Computed values

We ran r2SCAN+rVV10 on Eu8Cl15F (space group No. 6) and found that its computed bandgap energy is 1.02 eV.

When VMn4Fe3Al3 (space group Cmcm) is calculated with r2SCAN, the net magnetic moment μ is 0.00 μB per atom.

When W2TiB6 (space group No. 194) is calculated with PBE, the volume is 8.7 Å³ per atom.

When La3Sr4Te4Cl6 (space group No. 166) is calculated with r2SCAN, the ρ is 4.61 g/cm^3, the decomposition energy (negative if stable) is 25 meV atom⁻¹, the E_coh is 4.48 eV per atom and the DOS at the Fermi level is 0.35 per eV per atom.